compound; symmetry; system; theory; remark; result
Zr2IrCo; R-3m; neutral Zr vacancy, 32-atom cell; GAM; -; "density of states within about 0.4 eV of the Fermi level 0.675 states/eV per atom; net spin moment of the cell 0.035 μB; largest spin moment on one atom 1.487 μB"
AlMn4Hf; #216; -; r2SCAN meta-GGA; -; "density of states within about 0.4 eV of the Fermi level 1.028 states/eV per atom; spin polarisation near the Fermi level 26.82 %; largest spin moment on one atom 1.036 μB"
PtHf2Ge2; #12; Pt-site Fe, 25% Fe; DFT (PBEsol); -; density of states within about 0.4 eV of the Fermi level 0.477 states/eV per atom
AlGaCo2Mn2Ti2; #115; neutral Co on the Ti site (site 2 of 2), 32-atom cell; DFT (PBEsol); -; "density of states within about 0.4 eV of the Fermi level 1.013 states/eV per atom; spin polarisation near the Fermi level -46.71 %; net spin moment of the cell 6.834 μB; largest spin moment on one atom 1.136 μB"
β1-Ni3Si; -; Ni-site Mg, 1 in 24; r2SCAN meta-GGA; -; density of states within about 0.4 eV of the Fermi level 0.485 states/eV per atom
GaRhMg4; #140; neutral missing Rh atom, 24-atom cell; r²SCAN+rVV10; -; density of states within about 0.4 eV of the Fermi level 0.366 states/eV per atom
CuNiTi4; #123; Ni-site Mn, 1 in 4; DFT (PBEsol); -; density of states within about 0.4 eV of the Fermi level 0.847 states/eV per atom
In3AgPdIrY3; #143; -; DFT-LDA; -; density of states within about 0.4 eV of the Fermi level 0.550 states/eV per atom
Ga3MgCa4; #123; Ga-site Al (site 1 of 3), 1 in 12; r²SCAN+SOC; -; density of states within about 0.4 eV of the Fermi level 0.437 states/eV per atom
Bi2Sc2K2Se; #139; neutral missing Sc atom, 35-atom cell; HSE06 hybrid DFT; doubtful: the cell, or its vacuum, may be too small for this result; density of states within about 0.4 eV of the Fermi level 0.241 states/eV per atom
Al4CuPd2; #123; Al-site Cd, 1 in 16; r2SCAN meta-GGA; -; density of states within about 0.4 eV of the Fermi level 0.294 states/eV per atom
Pt5RhTa6; #71; neutral Rh on the Ta site (next to 6 Pt, 2 Rh and 4 Ta), 36-atom cell; DFT (PBEsol); -; density of states within about 0.4 eV of the Fermi level 0.604 states/eV per atom
Ga3AuSc4; #123; neutral Sc on the Ga site (site 1 of 2), 32-atom cell; DFT (PBEsol); -; density of states within about 0.4 eV of the Fermi level 0.805 states/eV per atom
SnInSe3; #2; -; DFT (PBEsol); doubtful: the average over energy may be far from the value at the Fermi level itself, and can even change the other way; density of states within about 0.4 eV of the Fermi level 0.217 states/eV per atom
Pt2B; #194; -; HSE06 hybrid DFT; -; density of states within about 0.4 eV of the Fermi level 0.419 states/eV per atom
PtRuNb14; #65; -; DFT-LDA; -; density of states within about 0.4 eV of the Fermi level 0.964 states/eV per atom